First-principles data

β-uranous-uranic oxide, Er_U (site 1 of 3), 1 in 12 by DFT (PBEsol) -> lattice constant a 7.032 Å, lattice constant b 11.38 Å, lattice constant c 8.270 Å, mean distance from the doped site to its 7 nearest neighbours 2.311 Å, change in volume per atom 0.217 %
ZrBr₂I₂ (P1̄, triclinic), Ta_Zr, 1 in 6 by r2SCAN+D3(BJ) -> lattice constant a 7.009 Å, lattice constant b 7.112 Å, lattice constant c 7.899 Å, mean distance from the doped site to its 2 nearest neighbours 2.441 Å, change in volume per atom -0.955 %
PrNiZn (P-62m) by DFT (PBEsol) -> lattice constant a 6.728 Å, lattice constant c 3.974 Å
Cd2HgSeTe2 (P3m1) by r2SCAN meta-GGA -> lattice constant a 4.544 Å, lattice constant c 22.24 Å